First-principles data

Q: What does r2SCAN give for Eu2 Gd1 O6 Sb1 (space group I4/m, tetragonal)?
A: The E_form is -2.83 eV per atom.

Q: What does r2SCAN+rVV10 give for Br3 Rb1 Zn1 (space group Cmc21, orthorhombic)?
A: The E_form is -1.43 eV per atom.

Q: What does r2SCAN+U give for Ni3 O8 Sb1 Zn2 (space group R-3m, rhombohedral)?
A: The E_form is -1.49 eV per atom.

Task: estimate the r2SCAN result for calcium pyrosulfate (space group P-1, triclinic).
Answer: E_form -1.92 eV per atom

Q: What does r2SCAN give for MgCoSn4 (space group I4/mcm)?
A: The E_form is 0.06 eV per atom.

Task: estimate the r2SCAN result for B2 Co5 Sc2 W1 (space group P4/mbm, tetragonal).
Answer: E_form -0.35 eV per atom

Q: What does r2SCAN+rVV10 give for Au1 Br2 S2 (space group P-1, triclinic)?
A: The E_form is -0.11 eV per atom.

Q: What does r2SCAN+rVV10 give for Bi1 Cl8 Cs1 Zn2 (space group R-3, rhombohedral)?
A: The E_form is -1.53 eV per atom.

Task: estimate the r2SCAN+U result for Ac5 Np2 O12 (space group P1, triclinic).
Answer: E_form -3.62 eV per atom

Q: What does r2SCAN give for Fe3 Ir13 (space group Amm2, orthorhombic)?
A: The E_form is -0.06 eV per atom.

Task: estimate the r2SCAN+U result for Cu1 La2 Mn1 O8 Sr2 (space group Pmmm, orthorhombic).
Answer: E_form -2.79 eV per atom

Task: estimate the r2SCAN+rVV10 result for ordered BaCuSb0.5As0.5 (space group P-6m2, hexagonal).
Answer: E_form -0.86 eV per atom

Task: estimate the r2SCAN+rVV10 result for Pb1 Pu2 Te6 Tl3 (space group C2/m, monoclinic).
Answer: E_form -0.82 eV per atom

Task: estimate the r2SCAN result for SrAgAlSn2 (space group I-4m2).
Answer: E_form -0.31 eV per atom

Task: estimate the r2SCAN result for Mn1 Ni1 Pd14 (space group P4/mmm, tetragonal).
Answer: E_form -0.09 eV per atom

Q: What does r2SCAN+rVV10 give for Cs2 I6 In1 Rb3 (space group C2/m, monoclinic)?
A: The E_form is -1.51 eV per atom.

Q: What does r2SCAN+rVV10 give for Br2 Ca2 Cu2 O4 Yb1 (space group I4/mmm, tetragonal)?
A: The E_form is -2.21 eV per atom.

Q: What does r2SCAN give for Ag1 F1 Hg1 S1 (space group Pmma, orthorhombic)?
A: The E_form is -0.71 eV per atom.

Q: What does r2SCAN+rVV10 give for C20H28Cu3N4O16 (space group P-1, triclinic)?
A: The E_form is -0.56 eV per atom.

Task: estimate the r2SCAN+rVV10 result for La1 Pt1 Sb1 (space group P3m1, trigonal).
Answer: E_form -1.31 eV per atom

Task: estimate the r2SCAN+U result for Fe1 Np1 O6 Pb1 (space group P-31c, trigonal).
Answer: E_form -2.12 eV per atom

Task: estimate the r2SCAN+rVV10 result for Tc(CO)3(OH)·H2O (space group I-4, tetragonal).
Answer: E_form -0.98 eV per atom

Task: estimate the r2SCAN result for Ba2 O6 Tc1 Th1 (space group Fm-3m, cubic).
Answer: E_form -3.00 eV per atom

Task: estimate the r2SCAN result for cesium monosilicide (space group P-43n, cubic).
Answer: E_form -0.17 eV per atom

Task: estimate the r2SCAN+rVV10 result for Cm2GeCl2 (space group P-3m1, trigonal).
Answer: E_form -1.77 eV per atom

Q: What does r2SCAN give for Al2 Mn1 (space group Pnma, orthorhombic)?
A: The E_form is -0.25 eV per atom.

Task: estimate the r2SCAN result for Ca1 Sn1 (space group I4/mmm, tetragonal).
Answer: E_form -0.71 eV per atom
Experiment gives Ca1 Sn1 (Cmcm) a formation enthalpy of -38 kcal/mol, or -0.824 eV/atom (298 K).

Q: What does r2SCAN give for Ir1 Ni8 V2 (space group C2/m, monoclinic)?
A: The E_form is -0.10 eV per atom.

Q: What does r2SCAN give for Au1 Ge4 La2 Ni3 (space group P-4m2, tetragonal)?
A: The E_form is -0.69 eV per atom.

Task: estimate the r2SCAN result for Ir3 Mg6 Zn1 (space group C2/m, monoclinic).
Answer: E_form -0.30 eV per atom

Q: What does r2SCAN give for TiCu2Zn3 (space group P4/mmm)?
A: The E_form is -0.17 eV per atom.

Q: What does r2SCAN give for Al1 Sr2 Zn3 (space group Cm, monoclinic)?
A: The E_form is -0.26 eV per atom.